compound & space group & theory & remark & energy of mixing from CsCuF3 and RbCuF3 in the I4/mcm structure [meV/atom] \\
\hline
ordered Cs$_{0.5}$Rb$_{0.5}$CuF$_{3}$ & I422, No. 97 & MS2 & doubtful: it includes the strain energy of another functional's geometry & 7.000 \\